Calculations on AlGaCuHf (Pmmm) with PBEsol yield a calculated E_g of 0.00 eV.

With PBEsol, we obtain for BaAs (P-6m2) (lattice fixed to that of BaSb) (remark: doubtful: the gap is so narrow that the bands may be crossed or inverted) a calculated E_g of 0.03 eV.

Calculations on MgH2CdO2Cl2 (P3m1) with r²SCAN yield a calculated E_g of 3.71 eV.

With evGW@r2SCAN, we obtain for GaAgMgSe2S (P1) a calculated E_g of 2.10 eV.

Calculations on V2AgPd5 (I4/mmm) with vdW-DF2 (remark: not the ground state) yield a calculated E_g of 0.00 eV.

Calculations on TlKTeSe4 (Cm) ((001) in-plane biaxial strain of +2.4%, no out-of-plane cell relaxation) with PBEsol yield a calculated E_g of 0.45 eV.

With LDA (VWN), we obtain for PbSn7Ir4 (P-43m) a calculated E_g of 0.00 eV.

With HSE06, we obtain for Mo2ZrO8 (Pmn21) (biaxially strained by -0.8% in the (001) plane) a calculated E_g of 4.64 eV.

With HSEsol+SOC, we obtain for MoTa5 (P2/m) a calculated E_g of 0.00 eV.

Calculations on Zn2CdMgTe2S2 (Cm) with HSE06 yield a calculated E_g of 2.11 eV.

With LDA, we obtain for Tl3SeCl (C2/m) a calculated E_g of 0.22 eV.

With HSE06+D3(BJ), we obtain for GaIn3Te2S2 (Cm) a calculated E_g of 1.26 eV.

With evGW0@r2SCAN, we obtain for HgCaBr2 (R-3m) a calculated E_g of 5.73 eV.

With r²SCAN, we obtain for MoAs (P4/nmm) (lattice fixed to that of MoSi) a calculated E_g of 0.00 eV.

With HSE06, we obtain for NiPt2W (I4/mmm) (lattice fixed to that of TaPt2Ni) a calculated E_g of 0.00 eV.

With r²SCAN, we obtain for BaSBr (Immm) a calculated E_g of 2.78 eV.

Calculations on TiHf2SiC4 (P3m1) (at 2 GPa) with PBE0 yield a calculated E_g of 2.29 eV.

Calculations on RhAg2CsCl6 (R-3) with HSE06 yield a calculated E_g of 3.14 eV.

Calculations on Al3In2As3P2 (R3m) (at 3 GPa) with PBEsol yield a calculated E_g of 1.32 eV.

Calculations on Be3CdS4 (P-43m) with PBEsol yield a calculated E_g of 3.08 eV.

With HISS, we obtain for HfSnS2Se2 (P3m1) (lattice fixed to that of SnPtS2Se2) a calculated E_g of 1.49 eV.

With HISS+SOC, we obtain for Sr2RhZn (Amm2) a calculated E_g of 0.00 eV.

Calculations on Ga2InPSb2 (P3m1) with r2SCAN+SOC yield a calculated E_g of 0.00 eV.

Calculations on Nb2Se5 (C2/m) with MS2 yield a calculated E_g of 0.00 eV.